formula	symmetry	method	E_f [eV/atom]
NaAgBr2	R-3m, #166	TM	-1.1
NbV5Ir2	P-4m2, #115	RPA@r2SCAN	-0.5